orthorhombic Ge2 Pt1 (space group Pnnm, No. 58) (ε_biax = +2% in the (001) plane) was studied in DFT-LDA, where its density of states within about 0.2 eV of the Fermi level equals 0.384 states/eV per atom. Within HSEsol, infinite-layer LaNiO2 ((001)-plane biaxial strain: -2.4%, cell clamped out of plane) is found to have a density of states within about 0.2 eV of the Fermi level of 0.080 states/eV per atom, a spin polarisation near the Fermi level of 66.36 % and a largest spin moment on one atom of 0.944 μB. Within r2SCAN meta-GGA, tetragonal Pr1 Rh1 Si1 (space group P4/nmm, No. 129) (remark: 4f moments left out) is found to have a density of states within about 0.2 eV of the Fermi level of 0.553 states/eV per atom, a spin polarisation near the Fermi level of 51.73 % and a largest spin moment on one atom of 0.105 μB. Within r2SCAN+rVV10, fluorite-type Al2Cu is found to have a density of states within about 0.2 eV of the Fermi level of 0.269 states/eV per atom and a mean Fermi velocity of 11.82 10⁵ m/s. cubic Ga1 Si1 Zr6 (space group Pm-3, No. 200) (constrained to the Nb6GaSi lattice) was studied in SG4, where its density of states within about 0.2 eV of the Fermi level equals 1.196 states/eV per atom. cubic Hg7 Sn1 (space group Fm-3m, No. 225) was studied in GGA-PBEsol, where its density of states within about 0.2 eV of the Fermi level equals 0.323 states/eV per atom. Within TPSS, hcp Pd is found to have a density of states within about 0.2 eV of the Fermi level of 2.347 states/eV per atom. Within HSE06 hybrid DFT, monoclinic Ba2 In1 Si3 (space group Cm, No. 8) (constrained to the Ba2InGa3 lattice) is found to have a density of states within about 0.2 eV of the Fermi level of 0.415 states/eV per atom. Within TM, tetragonal Ge1 Ru3 Si2 (space group P4/mmm, No. 123) is found to have a density of states within about 0.2 eV of the Fermi level of 0.140 states/eV per atom. Within LDA (VWN), trigonal Ga1 Mg2 Pd3 (space group P-3m1, No. 164) is found to have a density of states within about 0.2 eV of the Fermi level of 0.397 states/eV per atom. Within DFT-LDA, MgScPtAu (space group F-43m) (on the lattice of MgScPtCu) is found to have a density of states within about 0.2 eV of the Fermi level of 0.426 states/eV per atom and a mean Fermi velocity of 8.559 10⁵ m/s. TiAgAu (space group I4mm) was studied in LDA+SOC, where its density of states within about 0.2 eV of the Fermi level equals 0.825 states/eV per atom, its largest spin moment on one atom equals 0.151 μB and its largest orbital moment on one atom, in size equals 0.017 μB. hexagonal N1 W2 (space group P63/mmc, No. 194) (ε_biax = -0.8% in the (0001) plane) was studied in BLYP, where its density of states within about 0.2 eV of the Fermi level equals 0.655 states/eV per atom, its energy relative to the unstrained cell equals 3.248 meV/atom and its mean in-plane stress, positive in tension equals -5.176 GPa. hexagonal C2 Ga1 S1 Ti4 (space group P-6m2, No. 187) was studied in HSE06 hybrid DFT, where its density of states within about 0.2 eV of the Fermi level equals 0.196 states/eV per atom. Within TM, monoclinic Al1 In1 Se2 Te1 (space group Cm, No. 8) (ε_biax = +0.8% in the (001) plane) is found to have a density of states within about 0.2 eV of the Fermi level of 0.057 states/eV per atom. tetragonal Ag1 Cd1 Y4 (space group P4/mmm, No. 123) was studied in GGA-PBEsol, where its density of states within about 0.2 eV of the Fermi level equals 1.668 states/eV per atom, its shear modulus (Hill average) equals 21.94 GPa, its Young's modulus (Hill average) equals 57.97 GPa, its elastic constant C11 equals 72.55 GPa, its elastic constant C12 equals 42.04 GPa and its elastic constant C13 equals 47.68 GPa.